Calculations on the band of the Mo-F stretch of F bonded to Mo and W (4 modes per cell) at the reacting site before the step WF5* → WF4* + F* (earlier: WF6 dissociates at its bond to F) on clean (110) surface of molybdenum (1.1 nm² per periodic cell) with rev-vdW-DF2 yield a mean length of the stretching bonds of 2.214 Å.

Calculations on the band of the antisymmetric Ge-Cl stretch of Cl bonded to Ge (2 modes per cell) at the reacting site after the step GeCl4(g) → GeCl3* + Cl* (at two bonded surface atoms (bare Si and bare Si)) on otherwise H-covered Si(110) (1.3 nm² cell) with rev-vdW-DF2 (remark: the product may have lower forms) yield a mean length of the stretching bonds of 2.183 Å.

Calculations on the band of the antisymmetric C-H stretch of CH3 bonded to N (the lower in wavenumber of 2 such; 4 modes per cell) at the reacting site after the step O-SiMe3* + SiH(NMe2)3 → O-SiH(NMe2)2* + SiMe3(NMe2) (earlier: SiMe3(NMe2) binds at O-H and loses NMe2 as HNMe2) on alpha-cristobalite SiO₂ (101) surface carrying 4.9 × 10¹⁴ single silanols/cm² (1.6 nm² per periodic cell) with GGA-PBEsol (remark: the product may have lower forms) yield a mean length of the stretching bonds of 1.108 Å.

Calculations on the band of the antisymmetric C-H stretch of CH3 bonded to Al (2 modes per cell) at the reacting site before the step O-AlMe(OiPr)* + H2O → O-Al(OH)(OiPr)* + CH4 (earlier: AlMe2(OiPr) monomer binds at O-H and loses Me as CH4) on a-InGaZnO₄ with 6.9 surface OH sites per nm² (1.2 nm² per periodic cell) with r2SCAN+rVV10 (remark: one small patch, and a learned potential made the glass) yield a mean length of the stretching bonds of 1.095 Å and a Cartesian force constant between the bond's two atoms (along the bond) of 29.8 eV/Å².

With rev-vdW-DF2, we obtain for the band of the symmetric N-H stretch of NH2 bonded to Si (one mode per cell) at the reacting site after the step N-H* + HfI4 → N-HfI3* + HI on β-Si₃N₄(0001) surface terminated with 6.0 NH₂ and 6.0 NH per nm² (1.5 nm² per periodic cell) (remark: the product may have lower forms) a mean length of the stretching bonds of 1.022 Å.

With r2SCAN+rVV10, we obtain for the band of the antisymmetric Mo-O stretch of O bonded to two Al and Mo (mixed with the skeletal bend at Al bonded to six O; 2 modes per cell) at the reacting site after the step O-H* + (O)2MoF4* → (O)3MoF3* + HF (earlier: MoF6 binds at O-H and loses F as HF, then the grafted group loses F as HF to another O-H) on OH-terminated α-Al₂O₃(0001) with 15.3 bridging OH nm⁻² (1.4 nm² per periodic cell) (remark: the product may have lower forms) a mean length of the stretching bonds of 1.837 Å and a Cartesian force constant between the bond's two atoms (along the bond) of 19.5 eV/Å².

With r2SCAN+rVV10, we obtain for the band of the Ru-W stretch of W bonded to four F and three Ru (mixed with the Ru-F stretch of F bonded to Ru and W; one mode per cell) at the reacting site after the step WF5* → WF4* + F* (earlier: WF6 dissociates at its bond to F) on clean (0001) surface of ruthenium (1.0 nm² per periodic cell) (remark: the product may have lower forms) a mean length of the stretching bonds of 2.296 Å, a Cartesian force constant between the bond's two atoms (along the bond) of 14.9 eV/Å² and a share of the named motion in the band of 41 %.

With r2SCAN+rVV10, we obtain for the band of the Zn-O stretch of OH2 bonded to Zn (mixed with the antisymmetric Zn-O stretch of OH bonded to three Zn; 4 modes per cell) on hydroxylated (101̄0) face of wurtzite-phase ZnO with singly coordinated OH at 3.0 nm⁻², bridging OH at 3.0 nm⁻² and molecular H₂O at 3.0 nm⁻² (1.3 nm² per periodic cell) a mean length of the stretching bonds of 2.022 Å, a Cartesian force constant between the bond's two atoms (along the bond) of 4.5 eV/Å² and a share of the named motion in the band of 79 %.

With r2SCAN+rVV10, we obtain for the band of the C-C stretch of CH bonded to two C and Rh (mixed with the skeletal bend at Rh bonded to two C and 9 Rh; the lower in wavenumber of 2 such; one mode per cell) at the reacting site before the step C5H5* + H* → CpH (earlier: CpH dissociates at a bond to H) on clean (111) surface of rhodium (1.0 nm² per periodic cell) a mean length of the stretching bonds of 1.467 Å, a Cartesian force constant between the bond's two atoms (along the bond) of 21.7 eV/Å² and a share of the named motion in the band of 60 %.

With rev-vdW-DF2, we obtain for the band of the C-H stretch of CH bonded to two C and Ru (5 modes per cell) at the reacting site after the step RuCp2 → Ru(C5H5)* + C5H5* on clean (111) surface of copper (0.9 nm² per periodic cell) (remark: the product may have lower forms) a mean length of the stretching bonds of 1.089 Å.

With GGA-PBEsol, we obtain for the band of the antisymmetric Pt-O stretch of O bonded to three Pt (2 modes per cell) at the reacting site after the step RuO4 → RuO3* + O* on clean (111) surface of platinum (1.1 nm² per periodic cell) (remark: the product may have lower forms) a mean length of the stretching bonds of 2.032 Å.